Simulation summary

| Compound | Symmetry | Method | Result |
|---|---|---|---|
| orthorhombic Ni3UO6 | Cmc21, No. 36 | r²SCAN+rVV10 | ρ 7.54 g/cm³; cohesive energy per atom 5.76 eV per atom |
| CdVO3 | Pnma | PBE | ρ 5.02 g/cm³; formation energy ΔE_cp relative to the most competing phases 54 meV/atom; cohesive energy per atom 4.97 eV per atom |
| cubic FeCo2Zn | Fm-3m, No. 225 | PBE | ρ 8.58 g/cm³; formation energy ΔE_cp relative to the most competing phases 15 meV/atom; cohesive energy per atom 4.06 eV per atom; N(E_F) 0.88 per eV per atom |
| AuZn | P213 | PBE | ρ 13.24 g/cm³; cohesive energy per atom 2.30 eV per atom; N(E_F) 0.30 per eV per atom |
| orthorhombic RaMnO2 | Cmcm, No. 63 | r²SCAN+rVV10 | ρ 7.49 g/cm³; formation energy ΔE_cp relative to the most competing phases 27 meV/atom; cohesive energy per atom 5.07 eV per atom |
| orthorhombic K2MnTe2 | Ibam, No. 72 | r2SCAN | ρ 3.54 g/cm³; formation energy ΔE_cp relative to the most competing phases -39 meV/atom; cohesive energy per atom 2.99 eV per atom |
| Ga2SeS2 | Imm2 | r²SCAN+rVV10 | ρ 4.19 g/cm³; formation energy ΔE_cp relative to the most competing phases 12 meV/atom; cohesive energy per atom 3.75 eV per atom |
| rhombohedral BiGe3Te2 | R-3m, No. 166 | r²SCAN+D4 | ρ 6.42 g/cm³; formation energy ΔE_cp relative to the most competing phases 103 meV/atom; N(E_F) 0.08 per eV per atom |